Calculated properties

According to LAK on r²SCAN geometries, an O atom (bonded to 2 In and 1 Zn; to 2 In and 2 Zn without the defect; 2.90 Å from the defect) at an O vacancy (charge +2; the missing O was bonded to 1 In, 1 Ga and 1 Zn; nearest metals Zn at 1.7 Å, In at 2.1 Å, Ga at 2.9 Å, Zn at 3.2 Å and Zn at 3.5 Å) in melt-quenched amorphous InGaZnO₄ (quench rate 270 K/ps) (remark: such values missed their lab check; a learned potential made the glass; includes a lasting rearrangement of the glass) has a NQCC C_Q for ¹⁷O of 4.87 MHz.